Relaxed structures from a DFT study of Si on C's site near the interface of SiO2 on 4H-SiC(11-20)

They can include metastable forms and reference structures, such as a clean host or a free molecule. Learned potentials proposed many of the starting structures, and made any amorphous part.

A periodic cell (C79H4O57Si107, charge +2), relaxed in r2SCAN:
247
Lattice="10.6618 0 0 0 10.0772 0 0.455 0.5969 26.1351" pbc="T T T"
C 8.103 2.121 0.519
Si 2.802 0.166 0.614
C 2.83 2.089 0.577
C 4.545 7.089 0.647
C 6.418 9.524 0.615
Si 8.118 0.219 0.707
Si 4.57 5.2 0.714
C 10.044 7.231 0.741
Si 6.339 7.631 0.657
Si 1.025 2.647 0.768
Si 6.329 2.731 0.765
C 0.933 4.542 0.781
C 6.335 4.603 0.815
Si 9.92 5.362 0.782
C 1.083 9.524 0.756
Si 1.17 7.68 0.888
Si 9.02 2.739 2.13
Si 0.122 0.182 2.222
Si 5.444 0.159 2.157
Si 3.698 2.679 2.179
C 3.682 4.564 2.241
C 7.261 7.116 2.226
Si 3.712 7.724 2.244
Si 9.039 7.781 2.231
C 3.67 9.627 2.197
C 9.01 9.668 2.23
C 5.46 2.047 2.259
C 0.119 2.066 2.263
C 9.023 4.63 2.27
Si 1.908 5.174 2.288
Si 7.245 5.232 2.305
C 1.976 7.045 2.379
Si 2.795 0.178 3.746
C 2.791 2.07 3.743
C 8.13 2.099 3.724
C 6.35 9.626 3.73
Si 8.12 0.206 3.754
Si 1.009 2.692 3.79
Si 6.347 2.692 3.779
C 1.011 4.573 3.825
C 6.343 4.582 3.818
Si 4.571 5.21 3.78
Si 9.904 5.224 3.804
C 4.601 7.11 3.785
C 9.905 7.126 3.792
Si 1.027 7.731 3.827
Si 6.369 7.742 3.764
C 1.021 9.62 3.771
Si 0.125 0.179 5.306
Si 5.456 0.177 5.283
C 0.122 2.07 5.33
C 5.457 2.07 5.322
Si 3.679 2.694 5.289
Si 9.01 2.705 5.287
C 3.679 4.585 5.327
C 9.01 4.591 5.339
Si 1.905 5.215 5.339
Si 7.233 5.219 5.334
C 7.239 7.116 5.324
Si 3.687 7.735 5.316
Si 9.011 7.746 5.316
C 3.68 9.623 5.305
C 9.004 9.636 5.308
C 1.909 7.11 5.37
Si 2.788 0.177 6.84
Si 8.115 0.185 6.839
C 2.788 2.072 6.844
C 8.118 2.078 6.846
Si 6.341 7.739 6.849
C 6.339 9.626 6.845
Si 1.01 2.699 6.856
Si 6.34 2.697 6.852
C 1.013 4.588 6.885
C 6.342 4.586 6.877
Si 4.568 5.217 6.856
Si 9.899 5.222 6.86
C 4.565 7.112 6.874
C 9.896 7.118 6.871
Si 1.011 7.741 6.884
C 1.009 9.627 6.863
C 5.448 2.072 8.405
C 10.779 2.079 8.41
Si 3.673 2.694 8.374
Si 9.002 2.702 8.382
C 3.678 4.584 8.409
C 9.009 4.59 8.407
Si 1.905 5.222 8.406
Si 7.232 5.219 8.396
C 7.223 7.114 8.407
Si 3.672 7.736 8.405
Si 9 7.744 8.389
C 3.671 9.622 8.403
C 8.999 9.632 8.397
Si 5.446 10.255 8.379
Si 10.778 10.261 8.386
C 1.895 7.116 8.45
C 2.779 2.067 9.923
C 8.105 2.078 9.939
Si 1.006 2.706 9.931
Si 6.331 2.695 9.935
C 6.346 4.582 9.95
Si 4.572 5.214 9.931
Si 9.901 5.225 9.921
C 9.887 7.12 9.947
Si 6.322 7.737 9.928
C 1 9.635 9.948
C 6.325 9.625 9.937
Si 2.782 10.248 9.934
Si 8.1 10.261 9.92
C 1.021 4.598 9.964
C 4.545 7.106 9.969
Si 0.996 7.751 9.973
Si 3.668 2.678 11.437
Si 8.975 7.756 11.445
Si 10.755 10.279 11.45
C 5.438 2.067 11.501
C 10.753 2.098 11.49
Si 8.984 2.706 11.463
C 3.691 4.572 11.491
C 9.025 4.592 11.472
Si 1.933 5.232 11.472
Si 7.239 5.214 11.464
C 7.209 7.108 11.475
Si 3.665 7.723 11.515
C 3.668 9.602 11.508
C 8.985 9.641 11.472
Si 5.441 10.25 11.473
C 1.879 7.125 11.593
C 2.728 2.015 12.933
C 8.082 2.068 13.035
Si 1.008 2.694 13.003
Si 6.32 2.674 13.048
C 1.08 4.614 13.048
C 6.379 4.57 13.04
Si 4.616 5.173 13.005
Si 9.92 5.263 12.962
C 9.84 7.135 12.997
Si 6.338 7.744 13.001
C 6.332 9.623 13.009
C 0.952 9.681 13.005
Si 2.744 10.202 13.023
Si 8.106 10.246 13.019
C 4.559 7.06 13.061
Si 0.88 7.833 13.083
Si 3.592 2.539 14.426
C 10.719 2.131 14.535
Si 8.976 2.779 14.463
C 9.043 4.661 14.492
Si 2.132 5.039 14.491
Si 7.274 5.316 14.506
C 7.237 7.169 14.54
Si 8.964 7.763 14.522
C 9.043 9.604 14.544
Si 10.74 10.317 14.522
C 5.35 1.968 14.589
C 3.816 4.417 14.603
C 3.671 9.495 14.586
Si 5.472 10.152 14.579
Si 3.827 7.593 14.696
H 8.521 9.972 15.436
Si 1.538 7.368 15.498
O 1.042 5.58 15.647
H 2.828 2.228 15.657
O 6.238 9.451 15.85
O 0.935 9.869 15.842
O 5.497 2.599 15.906
O 0.442 2.681 15.876
O 6.476 4.938 15.877
Si 9.961 5.425 15.884
O 9.697 7.032 15.869
O 3.436 9.996 15.938
O 8.552 2.432 16.026
O 4.82 7.245 15.951
Si 5.055 4.191 16.052
Si 6.357 7.817 16.058
Si 2.142 0.448 16.834
Si 9.813 2.911 16.952
O 1.585 7.557 17.109
O 9.82 4.544 17.217
O 4.359 4.554 17.431
O 7.083 7.43 17.439
O 9.864 2.155 18.326
Si 1.714 7.729 18.755
Si 7.185 8.082 18.945
Si 4.586 4.269 19.017
O 3.265 8.117 18.96
O 8.591 8.881 18.989
O 5.837 8.967 19.04
O 0.579 8.805 19.181
O 3.929 2.858 19.333
O 6.163 4.248 19.314
O 3.818 10.458 19.589
O 1.477 6.405 19.662
Si 4.388 8.985 19.753
Si 9.407 2.116 19.897
O 3.858 5.41 19.868
Si 9.86 9.174 19.971
O 7.849 2.445 20.077
O 7.197 7.051 20.166
Si 3.316 1.715 20.272
O 1.715 1.894 20.277
O 9.787 0.646 20.376
Si 6.92 3.646 20.626
Si 2.51 5.694 20.722
O 10.219 3.206 20.75
Si 1.045 2.948 21.312
O 1.84 4.354 21.288
O 7.735 4.836 21.332
O 4.543 8.559 21.293
O 9.779 8.399 21.373
Si 7.174 6.32 21.618
O 5.839 3.156 21.691
O 3.726 1.747 21.825
O 2.983 6.602 21.976
O 5.652 6.347 22.186
Si 4.383 7.347 22.358
Si 5.022 2.178 22.673
O 8.139 6.994 22.72
O 1.05 2.311 22.8
Si 9.019 8.348 22.806
O 5.908 0.887 22.996
O 8.022 9.58 23.103
Si 7.214 0.646 23.923
O 8.076 2.026 23.922
O 4.364 7.922 23.863
O 4.563 2.93 24.014
O 10.044 3.77 24.037
O 10.152 8.278 23.962
Si 0.866 3.144 24.173
O 2.234 4.032 24.339
O 7.593 4.565 24.431
Si 8.646 3.305 24.739
Si 3.653 3.674 25.111
Si 3.953 8.36 25.36
Si 10.304 8.983 25.403
O 6.483 10.458 25.377
O 4.323 5.105 25.527
Si 7.769 5.797 25.504
O 7.451 7.422 25.464
O 0.965 9.965 25.532
O 3.871 9.999 25.475
O 9.143 10.114 25.519
O 0.761 2.463 25.641
H 6.012 2.879 25.742
O 9.379 5.649 25.681
O 2.47 7.749 25.706
H 1.917 5.537 26.047

A periodic cell (C79H4O57Si107, charge +2), relaxed in r2SCAN:
247
Lattice="10.6618 0 0 0 10.0772 0 0.455 0.5969 26.1351" pbc="T T T"
C 8.102 2.12 0.517
Si 2.801 0.167 0.616
C 2.825 2.087 0.581
C 4.545 7.087 0.641
C 6.418 9.524 0.611
Si 8.118 0.218 0.705
Si 4.569 5.197 0.708
C 10.045 7.229 0.74
Si 6.339 7.63 0.654
Si 1.021 2.645 0.767
Si 6.328 2.73 0.762
C 0.932 4.54 0.778
C 6.334 4.602 0.812
Si 9.919 5.36 0.779
C 1.083 9.523 0.754
Si 1.171 7.678 0.884
Si 9.019 2.738 2.129
Si 0.123 0.181 2.22
Si 5.444 0.158 2.154
Si 3.697 2.678 2.179
C 3.682 4.563 2.237
C 7.262 7.115 2.222
Si 3.714 7.722 2.241
Si 9.04 7.779 2.229
C 3.671 9.625 2.195
C 9.01 9.667 2.227
C 5.46 2.046 2.257
C 0.118 2.065 2.262
C 9.023 4.629 2.267
Si 1.909 5.172 2.284
Si 7.245 5.231 2.303
C 1.978 7.042 2.374
Si 2.797 0.176 3.744
C 2.792 2.069 3.742
C 8.131 2.097 3.721
C 6.352 9.625 3.727
Si 8.122 0.204 3.752
Si 1.01 2.69 3.789
Si 6.348 2.691 3.777
C 1.012 4.571 3.821
C 6.344 4.581 3.815
Si 4.573 5.209 3.777
Si 9.905 5.222 3.801
C 4.603 7.109 3.781
C 9.908 7.124 3.788
Si 1.029 7.729 3.823
Si 6.371 7.741 3.762
C 1.024 9.618 3.767
Si 0.128 0.177 5.302
Si 5.459 0.176 5.28
C 0.125 2.068 5.329
C 5.46 2.069 5.32
Si 3.682 2.693 5.288
Si 9.013 2.703 5.285
C 3.682 4.584 5.325
C 9.012 4.589 5.335
Si 1.908 5.213 5.336
Si 7.235 5.218 5.332
C 7.242 7.114 5.321
Si 3.691 7.733 5.314
Si 9.014 7.744 5.313
C 3.684 9.622 5.302
C 9.008 9.634 5.304
C 1.913 7.108 5.363
Si 2.794 0.176 6.837
Si 8.121 0.182 6.835
C 2.792 2.072 6.844
C 8.122 2.076 6.844
Si 6.345 2.697 6.85
Si 6.346 7.738 6.847
C 6.345 9.626 6.842
Si 1.014 2.696 6.855
C 1.016 4.585 6.881
C 6.345 4.586 6.875
Si 4.571 5.216 6.855
Si 9.902 5.22 6.857
C 4.569 7.111 6.873
C 9.9 7.116 6.865
Si 1.016 7.737 6.877
C 1.016 9.624 6.856
C 5.454 2.073 8.405
C 10.784 2.074 8.411
Si 3.679 2.696 8.373
Si 9.007 2.699 8.379
C 3.681 4.586 8.409
C 9.011 4.587 8.401
Si 1.907 5.218 8.401
Si 7.234 5.219 8.395
C 1.901 7.112 8.438
C 7.227 7.115 8.405
Si 3.677 7.735 8.406
Si 9.005 7.74 8.384
C 3.68 9.622 8.399
C 9.008 9.628 8.392
Si 5.455 10.256 8.376
Si 10.787 10.256 8.379
C 2.788 2.071 9.924
C 8.112 2.073 9.935
Si 1.013 2.701 9.934
Si 6.339 2.698 9.934
C 6.347 4.585 9.948
Si 4.575 5.219 9.934
Si 9.901 5.219 9.918
C 9.891 7.113 9.939
Si 6.329 7.74 9.928
C 1.015 9.628 9.934
C 6.337 9.628 9.933
Si 2.795 10.25 9.927
Si 8.112 10.257 9.915
C 1.02 4.59 9.958
C 4.553 7.111 9.975
Si 1.005 7.74 9.961
Si 3.68 2.694 11.434
Si 8.984 7.742 11.443
Si 10.773 10.261 11.434
C 5.45 2.079 11.506
C 10.758 2.081 11.499
Si 8.987 2.698 11.459
C 3.697 4.586 11.498
C 9.014 4.583 11.463
Si 1.934 5.222 11.463
Si 7.233 5.222 11.465
C 7.206 7.115 11.48
Si 3.672 7.73 11.524
C 3.69 9.611 11.498
C 9.005 9.629 11.466
Si 5.463 10.261 11.469
C 1.892 7.11 11.56
C 2.74 2.034 12.929
C 8.093 2.059 13.029
Si 1.009 2.671 13.02
Si 6.335 2.712 13.046
C 1.053 4.59 13.023
C 6.369 4.601 13.045
Si 4.594 5.217 13.028
Si 9.904 5.235 12.958
C 9.858 7.106 12.978
Si 6.341 7.757 13.017
C 1 9.645 12.971
C 6.36 9.641 13.006
Si 2.784 10.228 13.005
Si 8.134 10.235 13.01
C 4.534 7.105 13.114
Si 0.919 7.767 13.06
Si 3.598 2.587 14.419
Si 8.985 2.739 14.467
C 9.047 4.622 14.498
Si 2.006 4.932 14.528
Si 7.282 5.317 14.519
C 7.264 7.175 14.539
Si 9.005 7.707 14.516
C 9.082 9.556 14.538
Si 10.774 10.23 14.466
C 5.364 2.047 14.591
C 10.742 2.038 14.586
C 3.764 4.498 14.608
C 3.77 9.621 14.556
Si 5.541 10.236 14.57
Si 3.857 7.752 14.781
H 8.58 9.939 15.434
H 2.803 2.293 15.635
Si 1.641 7.807 15.553
O 1.088 9.538 15.714
O 1.03 5.231 15.751
O 9.747 6.96 15.836
O 6.316 9.52 15.831
O 5.472 2.671 15.917
O 6.444 4.994 15.881
Si 10.019 5.349 15.902
O 3.488 10.112 15.928
O 8.506 2.367 16.005
O 0.405 2.455 15.991
O 4.881 7.352 15.994
Si 5.02 4.259 16.06
Si 6.427 7.88 16.055
Si 2.21 0.449 16.855
Si 9.737 2.825 16.982
O 1.459 7.44 17.139
O 9.734 4.454 17.218
O 7.16 7.495 17.433
O 4.339 4.6 17.451
O 9.746 2.076 18.361
Si 1.644 7.697 18.759
O 3.198 8.126 18.909
Si 4.565 4.284 19.03
Si 7.178 8.112 18.954
O 5.784 8.93 19.022
O 8.545 8.972 19.047
O 0.538 8.81 19.184
O 3.907 2.865 19.326
O 6.142 4.242 19.33
O 3.781 10.46 19.528
O 1.441 6.408 19.718
Si 4.328 8.973 19.718
Si 9.364 2.1 19.949
O 3.834 5.417 19.889
Si 9.842 9.194 20.009
O 7.809 2.424 20.163
O 7.212 7.063 20.16
Si 3.303 1.709 20.259
O 1.703 1.892 20.271
O 9.797 0.655 20.468
O 10.207 3.215 20.74
Si 6.886 3.652 20.657
Si 2.488 5.689 20.753
Si 1.028 2.939 21.311
O 1.834 4.337 21.305
O 7.71 4.844 21.343
O 4.458 8.565 21.265
O 9.775 8.375 21.385
Si 7.163 6.336 21.614
O 5.784 3.191 21.715
O 3.729 1.699 21.805
O 2.963 6.587 22.012
O 5.637 6.383 22.162
Si 4.356 7.362 22.353
Si 5.003 2.162 22.674
O 8.123 6.993 22.73
O 1.039 2.3 22.798
Si 9.014 8.339 22.817
O 5.918 0.888 22.981
O 8.025 9.578 23.104
Si 7.216 0.647 23.92
O 8.078 2.026 23.919
O 4.362 7.945 23.853
O 4.53 2.888 24.022
O 10.042 3.769 24.035
O 10.15 8.268 23.969
Si 0.861 3.139 24.171
O 2.227 4.028 24.337
O 7.591 4.564 24.429
Si 8.645 3.305 24.738
Si 3.643 3.666 25.114
Si 3.953 8.366 25.357
Si 10.304 8.982 25.405
O 6.483 10.459 25.372
O 4.326 5.095 25.52
Si 7.769 5.796 25.502
O 7.452 7.421 25.462
O 0.965 9.963 25.53
O 3.87 10.003 25.475
O 9.144 10.113 25.517
O 0.757 2.46 25.64
H 6.01 2.879 25.738
O 9.379 5.648 25.678
O 2.471 7.75 25.7
H 1.916 5.534 26.044

A periodic cell (C79H4O57Si107, charge +3, net moment 1 μB), relaxed in r2SCAN:
247
Lattice="10.6618 0 0 0 10.0772 0 0.455 0.5969 26.1351" pbc="T T T"
C 8.102 2.125 0.516
Si 2.833 0.2 0.601
C 2.835 2.106 0.572
C 4.542 7.094 0.639
C 6.43 9.523 0.603
Si 8.119 0.232 0.709
Si 1.026 2.642 0.75
Si 4.57 5.203 0.706
C 10.031 7.226 0.745
Si 6.34 7.63 0.654
C 1.075 9.563 0.711
Si 6.326 2.735 0.757
C 0.928 4.541 0.776
C 6.333 4.607 0.807
Si 9.907 5.339 0.785
Si 1.148 7.614 0.89
Si 9.01 2.728 2.127
Si 5.451 0.163 2.154
C 0.127 2.049 2.248
Si 3.699 2.686 2.181
C 3.681 4.574 2.236
C 7.256 7.111 2.225
Si 3.722 7.73 2.239
C 3.668 9.631 2.186
C 9.005 9.66 2.233
Si 0.1 0.164 2.271
C 5.461 2.051 2.254
C 9.022 4.62 2.27
Si 1.905 5.165 2.285
Si 7.236 5.226 2.304
Si 9.021 7.773 2.25
C 1.976 7.061 2.38
Si 2.802 0.181 3.749
C 2.794 2.072 3.739
C 8.131 2.094 3.72
C 6.346 9.623 3.726
Si 8.114 0.204 3.769
Si 1.015 2.685 3.793
Si 6.345 2.692 3.781
C 1.01 4.573 3.818
C 6.341 4.58 3.815
Si 4.57 5.212 3.784
Si 9.899 5.217 3.811
C 4.596 7.112 3.779
C 9.903 7.121 3.791
Si 1.022 7.726 3.845
Si 6.366 7.739 3.77
C 1.024 9.614 3.775
Si 0.122 0.179 5.322
Si 5.456 0.177 5.29
C 0.123 2.069 5.326
C 5.459 2.068 5.319
Si 3.682 2.693 5.295
Si 9.009 2.703 5.293
C 3.68 4.584 5.324
C 9.008 4.589 5.338
Si 1.906 5.21 5.346
Si 7.23 5.217 5.339
C 7.236 7.114 5.322
Si 3.687 7.734 5.321
Si 9.007 7.741 5.326
C 3.679 9.622 5.301
C 9.003 9.633 5.308
C 1.909 7.106 5.37
Si 2.789 0.177 6.847
Si 8.114 0.183 6.848
C 2.788 2.071 6.842
C 8.118 2.076 6.845
C 6.338 9.625 6.843
Si 1.012 2.697 6.862
Si 6.341 2.696 6.857
C 1.012 4.586 6.883
C 6.342 4.585 6.876
Si 4.568 5.215 6.862
Si 9.898 5.219 6.867
C 4.563 7.111 6.872
C 9.895 7.116 6.87
Si 1.01 7.737 6.892
Si 6.34 7.737 6.856
C 1.01 9.624 6.863
C 5.449 2.071 8.404
C 10.78 2.077 8.408
Si 3.674 2.693 8.379
Si 9.002 2.701 8.387
C 3.678 4.583 8.408
C 9.009 4.589 8.406
Si 1.905 5.22 8.412
Si 7.231 5.218 8.402
C 1.894 7.114 8.449
C 7.221 7.113 8.406
Si 3.671 7.734 8.411
Si 8.998 7.742 8.396
C 3.67 9.621 8.402
C 8.998 9.63 8.397
Si 5.446 10.254 8.385
Si 10.778 10.259 8.394
C 2.78 2.066 9.922
C 8.105 2.077 9.938
Si 1.007 2.705 9.936
Si 6.332 2.694 9.94
C 6.345 4.581 9.949
Si 4.572 5.213 9.936
Si 9.901 5.224 9.926
C 9.886 7.118 9.946
Si 6.321 7.735 9.933
C 1 9.633 9.947
C 6.324 9.624 9.937
Si 2.781 10.247 9.939
Si 8.099 10.261 9.925
C 1.02 4.596 9.963
C 4.544 7.105 9.969
Si 0.995 7.749 9.979
Si 3.669 2.677 11.44
Si 8.974 7.755 11.449
C 5.439 2.067 11.501
C 10.754 2.097 11.489
Si 8.984 2.705 11.466
C 3.691 4.571 11.491
C 9.024 4.59 11.473
Si 1.933 5.231 11.476
Si 7.238 5.214 11.468
C 7.208 7.107 11.476
Si 3.663 7.722 11.519
C 3.668 9.601 11.508
C 8.984 9.64 11.473
Si 5.441 10.249 11.477
Si 10.754 10.277 11.454
C 1.878 7.124 11.591
C 2.729 2.014 12.933
C 8.083 2.068 13.035
Si 1.008 2.692 13.005
C 1.079 4.613 13.049
C 6.378 4.57 13.041
Si 4.615 5.174 13.008
Si 9.919 5.263 12.965
C 9.839 7.134 12.997
Si 6.337 7.744 13.005
C 6.332 9.623 13.01
C 0.952 9.68 13.005
Si 2.744 10.202 13.026
Si 8.105 10.246 13.022
Si 6.321 2.675 13.051
C 4.557 7.061 13.063
Si 0.881 7.831 13.087
Si 3.592 2.538 14.429
C 10.72 2.129 14.536
Si 8.976 2.778 14.465
C 9.044 4.661 14.494
Si 2.128 5.031 14.495
Si 7.275 5.316 14.509
C 7.238 7.169 14.541
Si 8.964 7.763 14.524
C 9.043 9.604 14.545
Si 10.741 10.315 14.524
C 5.35 1.969 14.591
C 3.814 4.418 14.603
C 3.673 9.496 14.588
Si 5.473 10.153 14.583
Si 3.827 7.596 14.702
H 8.521 9.972 15.437
Si 1.543 7.369 15.498
O 1.044 5.581 15.649
H 2.823 2.228 15.656
O 0.942 9.861 15.838
O 5.495 2.6 15.908
O 0.442 2.681 15.876
O 6.476 4.938 15.877
Si 9.962 5.426 15.887
O 9.7 7.034 15.868
O 6.241 9.451 15.851
O 3.441 9.999 15.939
O 8.551 2.43 16.026
O 4.822 7.245 15.954
Si 5.054 4.192 16.052
Si 6.359 7.817 16.06
Si 2.143 0.45 16.831
Si 9.812 2.911 16.951
O 1.583 7.558 17.109
O 9.821 4.544 17.219
O 4.359 4.561 17.431
O 7.086 7.43 17.442
O 9.86 2.154 18.326
Si 1.719 7.731 18.751
Si 7.19 8.086 18.943
Si 4.589 4.274 19.013
O 3.273 8.11 18.959
O 8.599 8.881 18.991
O 5.844 8.975 19.042
O 0.591 8.812 19.185
O 3.943 2.857 19.329
O 6.166 4.26 19.314
O 3.812 10.453 19.59
O 1.476 6.409 19.663
Si 4.392 8.985 19.745
Si 9.403 2.117 19.893
O 3.859 5.406 19.874
Si 9.869 9.18 19.965
O 7.845 2.443 20.084
O 7.201 7.061 20.173
Si 3.314 1.718 20.258
O 1.714 1.905 20.263
O 9.787 0.649 20.381
Si 6.923 3.652 20.621
O 10.213 3.209 20.749
Si 2.508 5.697 20.718
Si 1.043 2.955 21.296
O 1.835 4.361 21.296
O 7.738 4.838 21.337
O 4.549 8.56 21.289
O 9.79 8.406 21.374
Si 7.177 6.322 21.615
O 5.841 3.166 21.692
O 3.717 1.754 21.817
O 2.984 6.601 21.978
O 5.66 6.351 22.2
Si 4.385 7.346 22.345
Si 5.015 2.183 22.654
O 8.145 6.993 22.725
O 1.049 2.315 22.79
Si 9.021 8.347 22.791
O 5.899 0.888 22.985
O 8.035 9.579 23.122
Si 7.203 0.65 23.903
O 8.075 2.023 23.922
O 4.356 7.925 23.858
O 4.56 2.924 24.01
O 10.046 3.778 24.047
O 10.158 8.275 23.963
Si 0.869 3.152 24.153
O 2.229 4.046 24.34
O 7.592 4.565 24.428
Si 8.643 3.306 24.727
Si 3.656 3.687 25.091
Si 3.96 8.365 25.348
Si 10.263 8.943 25.41
O 6.49 10.452 25.368
O 4.32 5.116 25.519
Si 7.766 5.801 25.493
O 7.46 7.43 25.463
O 3.859 10.005 25.468
O 9.204 10.151 25.53
O 0.777 2.448 25.62
O 0.989 9.947 25.58
H 6.012 2.877 25.733
O 9.378 5.664 25.674
O 2.456 7.775 25.698
H 1.908 5.526 26.034

A periodic cell (C79H4O57Si107, charge +3, net moment 1 μB), relaxed in r2SCAN:
247
Lattice="10.6618 0 0 0 10.0772 0 0.455 0.5969 26.1351" pbc="T T T"
C 8.101 2.124 0.514
Si 2.831 0.201 0.603
C 2.83 2.105 0.576
C 4.541 7.093 0.633
C 6.429 9.522 0.598
Si 8.119 0.231 0.707
Si 1.023 2.641 0.749
Si 4.569 5.2 0.7
C 10.033 7.224 0.745
Si 6.34 7.63 0.65
C 1.076 9.559 0.71
Si 6.325 2.734 0.754
C 0.928 4.54 0.773
C 6.333 4.606 0.803
Si 9.907 5.339 0.782
Si 1.149 7.615 0.888
Si 9.009 2.728 2.125
Si 5.452 0.163 2.15
C 0.126 2.047 2.248
Si 3.699 2.686 2.18
C 3.682 4.573 2.232
C 7.256 7.11 2.221
Si 3.723 7.728 2.236
Si 9.023 7.771 2.248
C 3.669 9.629 2.183
C 9.006 9.659 2.23
Si 0.101 0.164 2.269
C 5.461 2.05 2.251
C 9.022 4.619 2.267
Si 1.905 5.163 2.282
Si 7.237 5.225 2.301
C 1.978 7.058 2.376
Si 2.804 0.179 3.747
C 2.796 2.071 3.738
C 8.132 2.093 3.718
C 6.349 9.623 3.722
Si 8.116 0.203 3.766
Si 1.017 2.684 3.791
Si 6.346 2.691 3.779
C 1.011 4.571 3.815
C 6.343 4.579 3.812
Si 4.572 5.211 3.781
Si 9.9 5.215 3.807
C 4.598 7.111 3.776
C 9.905 7.119 3.787
Si 1.024 7.724 3.841
Si 6.368 7.738 3.767
C 1.026 9.613 3.77
Si 0.126 0.177 5.318
Si 5.46 0.176 5.287
C 0.126 2.067 5.325
C 5.462 2.067 5.317
Si 3.685 2.693 5.294
Si 9.012 2.702 5.29
C 3.683 4.583 5.322
C 9.011 4.587 5.334
Si 1.909 5.209 5.343
Si 7.233 5.216 5.336
C 7.239 7.113 5.319
Si 3.691 7.733 5.319
Si 9.01 7.739 5.323
C 3.683 9.621 5.298
C 9.007 9.631 5.304
C 1.912 7.104 5.363
Si 2.795 0.176 6.843
Si 8.12 0.181 6.845
C 2.793 2.071 6.841
C 8.123 2.074 6.842
C 6.344 9.624 6.84
Si 1.016 2.696 6.861
Si 6.345 2.696 6.855
C 1.015 4.583 6.879
C 6.345 4.584 6.873
Si 4.571 5.215 6.861
Si 9.901 5.217 6.863
C 4.568 7.111 6.87
C 9.899 7.114 6.864
Si 1.015 7.734 6.885
Si 6.344 7.736 6.854
C 1.016 9.622 6.856
C 5.455 2.072 8.403
C 10.785 2.073 8.409
Si 3.68 2.696 8.378
Si 9.008 2.698 8.384
C 3.681 4.585 8.408
C 9.011 4.586 8.401
Si 1.907 5.217 8.407
Si 7.234 5.218 8.4
C 1.9 7.111 8.437
C 7.226 7.113 8.404
Si 3.676 7.734 8.411
Si 9.004 7.738 8.391
C 3.679 9.622 8.397
C 9.008 9.627 8.392
Si 5.455 10.256 8.382
Si 10.786 10.255 8.386
C 2.789 2.07 9.923
C 8.112 2.072 9.934
Si 1.013 2.701 9.938
Si 6.339 2.697 9.938
C 6.347 4.584 9.947
Si 4.575 5.219 9.938
Si 9.9 5.218 9.923
C 9.891 7.112 9.938
Si 6.327 7.739 9.933
C 1.015 9.627 9.933
C 6.337 9.628 9.932
Si 2.795 10.25 9.932
Si 8.112 10.257 9.921
C 1.02 4.589 9.957
C 4.552 7.11 9.974
Si 1.004 7.739 9.966
Si 3.68 2.694 11.438
Si 8.983 7.742 11.447
Si 10.773 10.26 11.438
C 5.45 2.079 11.505
C 10.759 2.081 11.498
Si 8.988 2.698 11.462
C 3.697 4.586 11.497
C 9.014 4.582 11.463
Si 1.934 5.222 11.467
Si 7.232 5.222 11.469
C 7.205 7.115 11.48
Si 3.671 7.73 11.528
C 3.689 9.611 11.497
C 9.005 9.629 11.466
Si 5.462 10.261 11.473
C 1.891 7.11 11.559
C 2.74 2.034 12.929
C 8.094 2.059 13.028
Si 1.009 2.671 13.022
Si 6.335 2.711 13.049
C 1.054 4.59 13.024
C 6.369 4.6 13.045
Si 4.594 5.217 13.031
Si 9.904 5.235 12.962
C 9.857 7.106 12.978
Si 6.34 7.757 13.02
C 0.999 9.645 12.971
C 6.36 9.641 13.007
Si 2.784 10.228 13.007
Si 8.133 10.235 13.013
C 4.533 7.105 13.114
Si 0.918 7.767 13.064
Si 3.597 2.587 14.421
Si 8.985 2.74 14.468
C 9.047 4.622 14.499
Si 2.007 4.932 14.531
Si 7.282 5.317 14.521
C 7.264 7.175 14.54
Si 9.004 7.707 14.518
C 9.081 9.556 14.538
Si 10.773 10.23 14.467
C 5.364 2.046 14.593
C 10.741 2.037 14.586
C 3.764 4.498 14.608
C 3.769 9.62 14.556
Si 5.54 10.235 14.573
Si 3.856 7.751 14.783
H 8.579 9.94 15.434
H 2.798 2.294 15.634
Si 1.64 7.809 15.554
O 1.087 9.538 15.713
O 1.03 5.233 15.753
O 9.749 6.962 15.836
O 6.315 9.518 15.832
O 5.47 2.671 15.917
O 6.445 4.993 15.882
Si 10.019 5.349 15.905
O 3.486 10.112 15.927
O 8.503 2.366 16.004
O 0.404 2.455 15.99
O 4.879 7.35 15.995
Si 5.02 4.261 16.06
Si 6.425 7.879 16.057
Si 2.207 0.455 16.851
Si 9.734 2.825 16.98
O 1.46 7.443 17.14
O 9.733 4.453 17.22
O 7.157 7.495 17.437
O 4.338 4.603 17.452
O 9.741 2.074 18.36
Si 1.654 7.696 18.757
O 3.214 8.106 18.91
Si 4.569 4.283 19.026
Si 7.184 8.118 18.952
O 5.795 8.946 19.027
O 8.559 8.965 19.046
O 0.557 8.818 19.192
O 3.931 2.853 19.319
O 6.146 4.254 19.331
O 3.759 10.446 19.531
O 1.439 6.41 19.719
Si 4.334 8.97 19.712
Si 9.359 2.099 19.945
O 3.831 5.402 19.899
Si 9.855 9.198 20.002
Si 3.301 1.709 20.245
O 7.804 2.42 20.17
O 7.211 7.075 20.168
O 1.702 1.909 20.255
O 9.797 0.656 20.471
O 10.198 3.217 20.74
Si 6.888 3.657 20.652
Si 2.484 5.69 20.751
Si 1.023 2.947 21.296
O 1.821 4.347 21.321
O 7.714 4.846 21.347
O 4.47 8.565 21.264
O 9.788 8.381 21.385
Si 7.166 6.337 21.611
O 5.788 3.202 21.719
O 3.722 1.705 21.797
O 2.966 6.587 22.013
O 5.645 6.384 22.178
Si 4.359 7.36 22.341
Si 4.997 2.167 22.656
O 8.13 6.992 22.735
O 1.037 2.301 22.788
Si 9.017 8.338 22.802
O 5.909 0.889 22.97
O 8.038 9.578 23.122
O 4.353 7.947 23.849
Si 7.206 0.651 23.899
O 8.078 2.023 23.918
O 4.528 2.881 24.019
O 10.045 3.778 24.043
O 10.156 8.266 23.97
Si 0.864 3.145 24.151
O 2.224 4.041 24.338
O 7.59 4.564 24.426
Si 8.643 3.306 24.725
Si 3.647 3.678 25.094
Si 3.959 8.37 25.345
Si 10.264 8.941 25.413
O 6.491 10.453 25.362
O 4.323 5.105 25.512
Si 7.766 5.8 25.49
O 7.462 7.43 25.461
O 3.859 10.01 25.468
O 9.204 10.149 25.528
O 0.772 2.446 25.62
O 0.987 9.949 25.578
H 6.011 2.877 25.729
O 9.378 5.662 25.671
O 2.456 7.777 25.694
H 1.907 5.524 26.031
